Simulation summary

With LC-ωPBE-D3(BJ)/SMD//B3LYP-D4, we obtain for the aqueous cleavage of the Zn-O bond of Zn(OH)(H2O)2-OZn(OH)(H2O)2 (a cluster model of an oxide of In, Ga, Zn or Sn, such as IGZO or ITO) by Cl⁻ (3 additional explicit H₂O, etchant at 1 mol L⁻¹, path starting with binding of the new group at the metal center) (remark: this method missed its lab check; includes the metal's uptake of water; the metal may hold too few waters; forms with a further bridge, which can be much lower, were left out) a G(reactant complex) − G(separated reactants) at 25 °C of -11.5 kJ/mol and an intermediate free energy referenced to the free reactants (bond not yet broken, entering group other than water bonded to the metal, 25 °C) of -33.2 kJ/mol.
With DLPNO-CCSD(T)/CBS//B3LYP-D4 plus ωB97M-V/SMD solvation, we obtain for HF-mediated Si–N bond cleavage in the SiF₃-NHSiH₃ cluster model of SiN_x in water (4 additional explicit water molecules, 1 M etchant, associative mechanism) (remark: this method missed its lab check) a G(reactant complex) − G(separated reactants) at 25 °C of 32.7 kJ/mol, a first transition-state free energy with respect to infinitely separated reactants (silicon–fluorine bond formation and hydrogen transfer, 25 °C) of 36.9 kJ/mol, a relative free energy ΔG of the adduct IM1 at 25 °C (separated reactants taken as zero) of 2.2 kJ/mol, a G_rel of the 2nd TS (H transfer, 25 °C, reference: reactants at infinite separation) of 5.8 kJ/mol, a Gibbs energy ΔG of the 2nd intermediate (addition complex) relative to the infinitely separated reactants at 25 °C of -17.7 kJ/mol and a ΔG‡ for Si-O bond formation via TS3 measured from the separated reactants at 25 °C of -7.8 kJ/mol.